DFT results

Crystal; Space group; Functional; Remark; Formation energy from the elements [eV atom⁻¹]; experiment
CaScAu2Pb2; P-3m1; HSE06; -; -0.54; -
CuHg2GaSe4; No. 121; N12; -; -0.30; -
BaZnBiF; No. 129; WC; -; -1.70; -
Sr4PbTeSe4; I4/m; PBEsol; -; -1.70; -
matlockite (PbFCl); No. 129; r²SCAN; -; -2.04; formation enthalpy = -534 kJ/mol, or -1.84 eV/atom (tetragonal)
Ga2GeTe; No. 122; PET-OMat-S (machine-learned potential); -; -0.19; -
ZnSn4SeTe4; No. 107; LDA; -; -0.21; -
K2Li2TiSe4; No. 21; r²SCAN; -; -1.47; -
TiVN; P3m1; MACE-MPA-0 (machine-learned potential); -; -1.11; -
Ti2Mo; I4/mmm; RPA@PBEsol; doubtful: it includes the strain energy of another functional's geometry; -0.01; -
KNaHgF6; P312; WC; doubtful: it includes the strain energy of another functional's geometry; -1.73; -
Ca3BrCl5; No. 38; optB88-vdW; -; -2.59; -
AgCd2GaSe4; I-42m; optB88-vdW; -; -0.52; -
Au4CuSi; No. 65; HSE06; doubtful: it includes the strain energy of another functional's geometry; 0.04; -
CsK2LiCl4; Cmmm; PBEsol; -; -1.91; -
CaTiNiAs2; I-4m2; r2SCAN-L; -; -0.89; -